First-principles data

ordered BaSe0.8Te0.2 [Immm, no. 71] / PBEsol / hole mass (harmonic mean over directions): 0.476 m_e / shear modulus (Hill average): 21.56 GPa / Young's modulus (Hill average): 54.43 GPa / Poisson's ratio (Hill average): 0.262 / longitudinal speed of sound in a polycrystal: 3.603 km/s
TiCs2Br5I [I4mm, no. 107], (110) plane strained biaxially by +1%, remaining dimensions unchanged / r2SCANh+SOC / calculated smallest direct gap: 1.935 eV / energy relative to the unstrained cell: 0.539 meV/atom / mean in-plane stress, positive in tension: 0.227 GPa
V3Cr [Fm-3m] / r2SCAN+SOC / density of states within about 0.2 eV of the Fermi level: 1.405 states/eV per atom
LaRuAsO [P4/nmm] / LDA / density of states within about 0.2 eV of the Fermi level: 0.264 states/eV per atom
RuScBa2O6 [Fm-3m, no. 225] / mBEEF (remark: not the ground state) / energy of formation: -2.76 eV/atom
GaInSSe2 [Cc, no. 9] / optB86b-vdW / hole mass (harmonic mean over directions): 0.468 m_e
Al2InP2Sb [P3m1, no. 156] / LDA (remark: doubtful: it includes the strain energy of another functional's geometry) / energy of formation: -0.27 eV/atom
Ti3S5O [P31m, no. 157] / r2SCAN+rVV10 (remark: doubtful: it includes the strain energy of another functional's geometry) / energy of mixing from TiS2 and TiO2 in the P-3m1 structure: 21.40 meV/atom